Simulation summary

[PBEsol] monoclinic AuBO2 (C2/m), in the unit cell of AgBO2: calculated energy gap = 1.13 eV
[HSE06] trigonal InAl5As3Sb3 (P3m1): a = 4.241 Å, c-axis length = 20.80 Å, density = 4.304 g/cm^3, average nearest-neighbor distance ⟨d_NN⟩ = 2.552 Å, shortest Sb nearest-neighbour distance = 2.627 Å, maximum distance from Sb to its first-shell neighbors = 2.666 Å